Computed values

Calculations on Sc₂C(0001) on CuS(0001) with r²SCAN+rVV10 yield a W_sep of 4.71 J/m², a closest atomic contact across the interface of 2.41 Å and an interfacial contact potential of 0.593 eV.
With DFT-PBEsol, we obtain for the Hf-Ru-Rh-In compound HfRuRh₂In₂ (space group P4mm) a volume per atom of 16.4 Å3/atom.